Crystal	System	Theory	Remark	Result
SiH$_4$ on an otherwise clean Ni(100) surface	coverage 1.04 per nm², reacted: split into SiH (on Ni) and 3 × H (on Ni), 3 Si-H bonds opened	rev-vdW-DF2	-	shortest bond from adsorbate Si to surface Ni 2.20 Å
Si(OEt)4 adsorbed on bare NiAl(110)	coverage 1.08 per nm², intact	r2SCAN+rVV10	partly dissociated, with a bond stretched by over 18%	shortest bond from adsorbate Si to surface Ni 2.21 Å; shortest bond from adsorbate O to surface Al 1.85 Å; largest change in Si-O bond length on adsorption 0.327 Å; largest change in C-O bond length on adsorption 0.021 Å
cyclo[C(CH$_2$CH$_3$)(SiH)CHCHCHCH] on Ni-terminated δ-Ni$_2$Si(100) (axes b < a < c)	-	rev-vdW-DF2	-	shortest bond from adsorbate Si to surface Ni 2.28 Å; shortest bond from adsorbate Si to surface Si 2.61 Å; shortest bond from adsorbate H to surface Ni 1.57 Å; shortest bond from adsorbate C to surface Ni 2.09 Å; longest C-C bond length within the adsorbate 1.56 Å; C-Si bond length within the adsorbate 1.97 Å
SiH$_4$ adsorbed on a bare NiSi(010) slab, Pnma convention with the shortest lattice constant along b	coverage 0.89 per nm², intact	r2SCAN+rVV10	the thin slab distorts; the surface is metastable, as it has a lower form; at best metastable, as a reacted form is lower in r2SCAN+rVV10	shortest bond from adsorbate Si to surface Ni 2.32 Å; shortest bond from adsorbate H to surface Ni 1.58 Å; largest change in Si-H bond length on adsorption 0.199 Å